First-principles data

Ge2TiW (Pmm2, #25)
functional: PET-OMat-S (machine-learned potential)
formation energy: -0.1 eV/atom